r²SCAN predicts that CaAu<sub>2</sub>Zn<sub>2</sub>Ga (space group P-3m1) has an average volume per atom of 19.1 Å³ per atom.